Computed values

## SnO₂ [C2/c, No. 15]
MACE-MPA-0+D3(BJ) (machine-learned potential) results
formation energy per atom: -1.59 eV per atom
experiment: SnO2 (P42/mnm): formation enthalpy = -138 kcal/mol (298 K)

## Pt2AgCu [Fm-3m]
PET-OMat-S (machine-learned potential) results
formation energy per atom: 0.09 eV per atom

## GeSSe [P3m1, No. 156]
MACE-MPA-0+D3(BJ) (machine-learned potential) results
formation energy per atom: -0.26 eV per atom

## ZrWGe2Si2 [C2]
PET-OMat-S (machine-learned potential) results
formation energy per atom: -0.27 eV per atom